DFT results

* ZrO2:Si (Pca2₁, Si on 3.12% of cation sites), fully relaxed, one Zr31SiO64 special quasirandom structure (SQS), single-domain, x_1 along the long axis and x_3 along P, with P referenced to fluorite: HSE (remark: not checked against measurements) elastic stiffness constant C44 82 GPa, elastic stiffness constant C55 61 GPa, elastic stiffness constant C66 105 GPa
* Cu(111) (clean surface), surface Cu atom (bonded to 9 Cu, and to O of the adsorbate; 0.1 Å above the adsorbate-free surface's top heavy atom) beside intact adsorbed acetic acid, areal coverage of 1.14 per square nanometer: r²SCAN ΔSCF on r²SCAN+rVV10 geometries Cu 2p3/2 binding energy (referenced to the Fermi level, calibrated to one measured line) 932.45 eV, Cu 2p3/2 binding energy shift relative to the substrate peak -0.35 eV, initial-state component of the Cu 2p3/2 binding energy shift with respect to the substrate line -0.30 eV, final-state (screening) contribution to the Cu 2p3/2 binding energy shift from the substrate line -0.05 eV
* cleavage of the Si–O bond by H3PO4 in water for the Si(OH)2F-OSi(OH)3 cluster model of SiO2, 1 M etchant, 3 more waters treated explicitly, associative channel: ωB97M-V/SMD//B3LYP-D4 (remark: this method missed its lab check; the change with temperature is unreliable) ΔG‡ at 80 °C (maximum rise in G from the reactants or any prior minimum) 65.7 kJ mol⁻¹, base-10 logarithm of the per-bond Eyring rate in s⁻¹ at 80 °C and an etchant concentration of 1 mol L⁻¹ 3.2, ΔG‡ at 160 °C (maximum rise in G from the reactants or any prior minimum) 86.2 kJ mol⁻¹, base-10 logarithm of the per-bond Eyring rate in s⁻¹ at 160 °C and an etchant concentration of 1 mol L⁻¹ 2.6
* non-crystalline In–Ga–Zn oxide with [In]:[Ga]:[Zn] = 2:2:1, O atom (bonded to 2 In and 1 Ga; 2.97 Å from the defect) at interstitial H (charge -1; as H on metal; nearest metals In at 1.7 Å, Ga at 2.5 Å, Ga at 2.6 Å, Ga at 3.3 Å and Ga at 3.3 Å): r²SCAN (remark: not checked against measurements; a learned potential made the glass; the structure isn't a minimum in HSE06; usually not the lowest form at this charge; without the cell's charged background, about 0.2 eV higher per unit of positive charge; with the core hole its sign may differ) initial-state contribution to the O 1s binding energy shift from the average over O atoms in the defect-free film -0.29 eV, initial-state O 1s core-level binding energy shift relative to the same atom in the defect-free structure -0.19 eV
* sapphire (Al2O3), interstitial Ar atom (Ar_{i}): r²SCAN d_NN(Ar–Al) at q = +3 2.12 angstrom, d_NN(Ar–O) at q = 0 2.16 angstrom, d_NN(Ar–Al) at q = -2 2.01 angstrom
* bond-breaking step that turns adsorbed C2H5 into adsorbed CH3CH plus hydrogen adatom on Co/Si-terminated CoSi2(110): RPBE//rev-vdW-DF2 (remark: not checked against measurements) reaction energy with each species adsorbed separately 0.07 eV
* diamond cubic Si (Fd-3m), As on Si's site next to interstitial Si, in its lowest form at each charge: HSE (remark: the pair may not be bound) CTL (+3/+1) referenced to the valence band edge, cell volume changed hydrostatically by -1.5% 0.139 eV, CTL (+3/+1) referenced to the valence band edge, cell volume changed hydrostatically by +1.5% 0.129 eV, defect level (+3/+1) above E_v with -2% biaxial strain in the (001) plane, in the energetically preferred orientation 0.038 eV, defect level E(+3/+1) − E_v in the most stable orientation, uniaxially stressed along [110] to -1% strain 0.045 eV, defect level E(+3/+1) − E_v in the most stable orientation, uniaxially stressed along [110] to +1% strain 0.057 eV
* an isolated pair of neutral As and Cs atoms, lowest electronic state found, spin-unrestricted: scalar-relativistic r²SCAN expectation value of the total spin-squared operator S² at r = 0.3 Å 2.01, expectation value of the total spin-squared operator S² at r = 0.35 Å 0.00, expectation value of the total spin-squared operator S² at r = 0.4 Å 2.00, expectation value of the total spin-squared operator S² at r = 0.45 Å 1.00, expectation value of the total spin-squared operator S² at r = 0.5 Å 2.01, expectation value of the total spin-squared operator S² at r = 0.6 Å 6.01
* the reaction AlH(CH3)2Br* + TaBr4* → Al(CH3)2Br* + TaHBr4* on Al-terminated Al3Ta(110): r²SCAN+rVV10//rev-vdW-DF2 (remark: the same calculation in rev-vdW-DF2 missed its lab check; close to its periodic image, so may depend on the cell's size; the barrier may be too low, as DFT didn't follow the whole path; a much lower path may exist) E_TS − E_IS, with the reactants adsorbed separately as the initial state 1.92 eV
* bare Mo(110), 1,3-diisopropylimidazol-2-ylidene adsorbed, 1.12 nm² cell: transition-state theory on r²SCAN+rVV10 k_B T² d ln k_des/dT for molecular desorption at 250 °C 3.88 eV, log10 of the frequency factor for molecular desorption in s⁻¹ at 250 °C 19.4, log10 of the rate constant for non-dissociative desorption in s⁻¹ at 150 °C -26.9, log10 of the rate constant for non-dissociative desorption in s⁻¹ at 250 °C -18.0, log10 of the rate constant for non-dissociative desorption in s⁻¹ at 350 °C -12.0, log10 of the rate constant for non-dissociative desorption in s⁻¹ at 450 °C -7.7
* OH-terminated α-cristobalite SiO2(101) bearing 4.9 single Si–OH groups per square nanometer, C atom (in C9H23HfN2O; bonded to 3 H and N; 3.9 Å above the adsorbate-free surface's top heavy atom) of the adsorbed product of the step O-Hf(NEtMe)3* + iPrOH → O-Hf(NEtMe)2(OiPr)* + HNEtMe (earlier: Hf(NEtMe)4 binds at O-H and loses NEtMe as HNEtMe), areal coverage of 0.61 per square nanometer: PBEsol ΔSCF on r²SCAN+rVV10 geometries (remark: not checked against measurements; the product may have lower forms) binding-energy offset of the C 1s photoemission line from that of C bonded to one N and 3 H in Hf(NMeEt)4 gas -0.13 eV
* H-passivated Si(001)-(2×1) with one P atom immediately below the reaction site, reaction Si3H8(g) + H* → SiH3* + Si2H6(g) (exchange with a surface group; the molecule's Si atom gives one of its own H atoms to the leaving group, and takes the surface's) at a surface Si atom, lateral cell area of 2.36 nm²: r²SCAN+rVV10 (remark: other bonds change too) ΔE_ZPE of the overall reaction, from separated reactants to separated products 0.00 eV
* C substituting for O in a TiN(001)/monoclinic ZrO2(010)/TiN(001) stack carrying 5.5 extra O atoms per nm², within the monoclinic ZrO2 layer, d = 10.0 Å from the electrode's outermost plane, interface 1, 3 Zr neighbours, 9.2×10¹³ cm^-2: LAK (remark: one site in one model) defect charge state q at the Fermi level of the electrode -1 e, electrons donated by the defect to the electrode (Bader) -0.35, carbon Bader charge -1.45 e
* polar orthorhombic Hf0.5Zr0.5O2 (space group 29) with cation-site Al at 18.8% and compensating O vacancies on 4.69% of the O sublattice, σ = 0, single SQS configuration, Hf13Zr13Al6O61: r²SCAN+rVV10 (remark: not checked against measurements) unit-cell dimension a 5.183 angstrom, b lattice parameter 4.972 angstrom, unit-cell parameter c 5.062 angstrom
* gas-phase ion-pair formation e⁻ + IrCp(C2Me2)(CO) → IrCp(CO)⁻ + MeC≡CMe⁺ + e⁻, C2Me2: 2-butyne: PBE0-D3(BJ)//ωB97X-D3(BJ) (remark: not checked against measurements) thermochemical reaction threshold ΔE(0 K) 10.18 eV
* non-crystalline In–Ga–Zn oxide with [In]:[Ga]:[Zn] = 1:1:2, O atom (bonded to 1 In, 1 Ga and 2 Zn; 3.21 Å from the defect) at an O vacancy (charge +2; the missing O was bonded to 2 In and 2 Zn; nearest metals In at 2.0 Å, Zn at 2.4 Å, In at 2.5 Å, Zn at 3.2 Å and Zn at 3.3 Å): LAK on r²SCAN geometries (remark: such values missed their lab check; a learned potential made the glass; includes a lasting rearrangement of the glass) C_Q(¹⁷O) -2.15 MHz
* Al(CH3)3 on the (111) surface of rhodium precovered with 7.0 CH3 species per nm², lateral cell area: 1.01 nm²: r²SCAN+rVV10//rev-vdW-DF2 (remark: the same calculation in rev-vdW-DF2 missed its lab check on clean surfaces; the slab's lower magnetic state isn't used) surface binding energy of the adsorbate, E_b (negative if bound) -0.50 eV
* splitting of surface-bound CH2N into surface-bound HCN and one hydrogen adatom on the silicon/titanium-terminated (131) face of C54 TiSi2 (a-axis shortest, c-axis longest): harmonic transition-state theory on optB88-vdW//rev-vdW-DF2 (remark: the same calculation in rev-vdW-DF2 missed its lab check on barriers; the surface itself rearranges) log10 k_b (s⁻¹ per site, unit coverages) at 300 °C 8.4
* t-ZrO2 (space group P42/nmc) with uncompensated vacancies on 1.56% of the O sublattice, epitaxially matched to polar-phase (111) at 0% in-plane biaxial strain, oriented to minimize its own energy, Zr32O63 cell: HSE06 on r²SCAN+rVV10 geometries (remark: not checked against measurements) calculated energy band gap (counting any defect levels) 2.24 eV
* product complex of the gas-phase ligand exchange RhCl(CO)2 + Al(N(CH3)2)3 → Rh(N(CH3)2)(CO)2 + Al(N(CH3)2)2Cl, total electron spin 0: r²SCAN-D4//ωB97X-D3(BJ) (remark: not checked against measurements) H_rel (298 K, separated reactants as zero) -292.4 kJ mol⁻¹
* O vacancy near the interface of amorphous Al2O3 on cubic bixbyite In2O3(001), 4.7 Å into the bixbyite In2O3 from interface 1, total charge 0, reaction: the O vacancy + H2 → 2 H on its cations: HSE06 + transition-state theory with a kT/h prefactor (remark: one path at one site in one model; an end point may not be fully relaxed; not checked against measurements) log10 of the backward rate constant in s⁻¹, including ZPE correction, at 125 °C -3.8, log10 of the backward rate constant in s⁻¹, including ZPE correction, at 400 °C 3.2
* amorphous InGaZnO4 of low density (5.53 g/cm³), O atom (bonded to 1 Ga and 2 Zn; 3.45 Å from the defect) at an O vacancy (charge +2; the missing O was bonded to 1 Ga and 2 Zn; nearest metals Zn at 2.3 Å, Ga at 2.3 Å, Ga at 3.0 Å, Zn at 3.2 Å and Ga at 3.8 Å): r²SCAN (remark: such values missed their lab check; a learned potential made the glass; includes a lasting rearrangement of the glass; the sign means little, as η is near 1) C_Q(¹⁷O) -5.36 MHz, electric field gradient asymmetry parameter 0.91
* gas-phase reaction Ge(tBu)4 → Ge(tBu)3 + tBu: ωB97M-V//PBE0-D3(BJ) reaction enthalpy for bond cleavage at 298 K 263.5 kJ mol⁻¹, reaction Gibbs free energy at 298 K and 1 bar 189 kJ mol⁻¹, reaction Gibbs free energy at 500 K and 1 bar 140 kJ mol⁻¹, reaction Gibbs free energy at 700 K and 1 bar 93 kJ mol⁻¹
* gaseous Al(NMe2), name: (dimethylamido)aluminium: CCSD(T)//ωB97X-D3(BJ) vertical ionization potential 8.28 eV